Computed values

Calculations on CoAg3 (Pm-3m) with DFT (PBEsol) yield a net spin moment of 0.4 μB/atom.